DFT results

monoclinic Zr2Mo3Si4 (010) surface (P21/c), 13.4 Å thick film by r2SCAN+SOC (remark: doubtful: it includes the strain energy of another functional's geometry) => surface energy 2.35 J/m2
ScBN2 (C2/m), (001) surface, 9.8 Å film by r²SCAN => surface energy 0.51 J/m2
CaYSe2F (P4/nmm), (100) surface, 7.9 Å film by r²SCAN => surface energy 0.69 J/m2
TaMnRuGa (F-43m), (110) surface, 8.5 Å film by PBEsol => surface energy 2.37 J/m2
tetragonal Ru4Pt3 (110) surface (I4/mmm), 5.7 Å thick film by r²SCAN => surface energy 2.81 J/m2
low-temperature orthorhombic NaCN (Pmmn), (001) surface, 9.7 Å film by HISS (remark: doubtful: it includes the strain energy of another functional's geometry) => surface energy 0.45 J/m2
orthorhombic TiAu2Zn2 (010) surface (Cmcm), 8.6 Å thick film by HSE06 (remark: doubtful: it includes the strain energy of another functional's geometry) => surface energy 1.11 J/m2
orthorhombic HfCo6Ga5 (010) surface (Cmmm), 6.1 Å thick film by HSE06 (remark: doubtful: it includes the strain energy of another functional's geometry) => surface energy 0.87 J/m2
monoclinic Ni2Ge3O8 (100) surface (C2/m), 4.7 Å thick film by r²SCAN => surface energy 0.67 J/m2
orthorhombic TiV2Si6 (001) surface (C222), 6.4 Å thick film by LDA (remark: doubtful: it includes the strain energy of another functional's geometry) => surface energy 2.53 J/m2
monoclinic Cd4HgTe5 (010) surface (Cm), 9.2 Å thick film by vdW-DF3-opt2 (remark: doubtful: it includes the strain energy of another functional's geometry) => surface energy 0.31 J/m2
tetragonal Y4ScCu5 (110) surface (P4/mmm), 7.2 Å thick film by HSE06 (remark: doubtful: it includes the strain energy of another functional's geometry) => surface energy 1.20 J/m2
tetragonal TaCo4Al5 (101) surface (P4/mmm), 5.6 Å thick film by LDA (remark: doubtful: it includes the strain energy of another functional's geometry) => surface energy 2.97 J/m2
MgLa2Y (I-4m2), (100) surface, 9.9 Å film by HSE06 (remark: doubtful: it includes the strain energy of another functional's geometry) => surface energy 0.77 J/m2
monoclinic Ca6O5F (010) surface (C2/m), 15.2 Å thick film by AM05 (remark: doubtful: it includes the strain energy of another functional's geometry) => surface energy 1.34 J/m2
monoclinic Sc2CoSiGe (001) surface (C2/m), 8.3 Å thick film by PBEsol => surface energy 1.44 J/m2